* tetragonal Li₂PbHfF₈ [I4̄, tetragonal]: PBE0, of the electrons alone, at long wavelengths birefringence 0.046, refractive index 1.557
* tetragonal ZnAl₂Te₄ [I4̄, tetragonal]: hybrid DFT (HSE06) theoretical band gap 2.52 eV
* Li2RhGa [F-43m]: DFT (r2SCAN) resistivity at 300 K of a square wire 8 nm wide in r2SCAN, with any correction for spin-orbit coupling 22.3 μΩ cm, Drude lifetime of the electrons at 300 K 13.2 fs, phonon-limited resistivity at 77 K by Ziman's formula in r2SCAN, with any correction for spin-orbit coupling 1.30 μΩ cm, plasma energy in r2SCAN 6.68 eV, rise of the phonon-limited resistivity with temperature at 300 K in r2SCAN, with any correction for spin-orbit coupling 0.375 % per K, ratio of the highest to the lowest resistivity by direction in r2SCAN, with any correction for spin-orbit coupling 1.00
* tetragonal spinel CoMn₂O₄: DFT (r2SCAN) density 5.18 g/cm³, energy above competing phases -5 meV/atom, cohesive energy 5.07 eV/atom
* hexagonal YAuO₂ [P6₃/mmc, hexagonal]: DFT (r2SCAN) energy of formation -2.44 eV/atom
* Zn5In2Te8 [C2], temperature: 900, bands: hse06, carriers: electrons, doping: 19: phonons at Γ and the response to a field (r2SCAN+rVV10) static permittivity, as AMSET was given it 11.3, polar phonon's effective energy 21 meV
* monoclinic ZnSiAsP [Cc, monoclinic], (110) face: r2SCAN+rVV10 surface energy 1.10 J/m2
* orthorhombic ScIrSi [Pnma, orthorhombic]: DFT (PBEsol) phonon-limited resistivity at 300 K along the best direction, with spin-orbit coupling 65.62 μΩ cm, ratio of the highest to the lowest resistivity by direction, with spin-orbit coupling 1.93, phonon-limited resistivity at 77 K by Ziman's formula, with spin-orbit coupling 10.51 μΩ cm, rise of the phonon-limited resistivity with temperature at 300 K, with spin-orbit coupling 0.383 % per K, Drude lifetime of the electrons at 300 K, with spin-orbit coupling 17.5 fs, plasma energy in PBEsol, with spin-orbit coupling 1.88 eV
* monoclinic AsSe₂ [P2₁, monoclinic], temperature: 600, bands: hse06, carriers: electrons, doping: 19: strained cells' stresses (r2SCAN+rVV10) longitudinal modulus, as AMSET was given it 33 GPa
* monoclinic LiYSiO₄ [P2₁/c, monoclinic]: Boltzmann equation in the hybrid HSE06 share of the lattice thermal conductivity that is tunnelling between modes at 300 K by the Boltzmann equation in HSE06 7.00 %, ratio of the lattice thermal conductivity in HSE06 at 300 K in the best direction to that in the worst 1.49, lattice thermal conductivity in HSE06 at 300 K in the worst direction 5.21 W/(m K), mean width of the phonons, as a share of their frequency, in HSE06 at 300 K 1.8 %, mean lattice thermal conductivity at 300 K by the Boltzmann equation in HSE06 6.50 W/(m K)
* tetragonal Ca₂BeN₂ [I4/mmm, tetragonal]: DFT (r2SCAN) net moment 0.00 μB/atom
* hexagonal Pr₃Co₁₃B₂ [P6/mmm, hexagonal], (112̄0) face: DFT (r2SCAN) work function 3.82 eV